Simulation summary

a-Si2N2O, reaction Si-N + H2S → Si-SH + H-N of one molecule with one Si-N bond, at one 1.75 Å bond picked as typical, with the attacked Si bonded to 1 O and 3 N, and the leaving N to 3 Si at angles of 87° and 134° to the bond, with the molecule beside it, before it reacts | r2SCAN+rVV10 (remark: a learned potential made the glass) | Si···N separation of the attacked centre and the leaving atom: 1.75 Å | d(Si–S) between the attacked atom and the S from the molecule: 4.59 Å | interatomic distance between the reacting molecule's S and the migrating H: 1.34 Å | interatomic distance between the departing N and the migrating H: 5.38 Å